DFT results

[HSE] zincite (zinc oxide), Si-vacancy pair (Si_Zn–V_Zn), charge +1, spin 1/2, about C1 symmetry, nucleus: Zn with 4 O at 1.97 to 1.98 Å, 3.56 Å from the atom with the most spin (remark: the isotropic part lacks core polarization): principal component of A(⁶⁷Zn) with the smallest absolute value = -1.53 MHz, principal component of A(⁶⁷Zn) with the second-largest absolute value = -1.71 MHz, zinc-67 hyperfine interaction along the principal axis of strongest coupling = -1.91 MHz